formula  system  theory  remark  isotropic part of the ⁸⁹Y hyperfine tensor [MHz]  ⁸⁹Y dipolar hyperfine coupling constant T (A∥ = A_iso + 2T) [MHz]
C-type Y2O3  Y vacancy, charge +1, spin 1, on the Y site with 6 O at a mean 2.28 Å, about C1 symmetry, nucleus: Y with 6 O at 2.23 to 2.32 Å, 2.28 Å from the atom with the most spin  HSE06 hybrid DFT  the state is in doubt; the isotropic part lacks core polarization  2.59  -0.44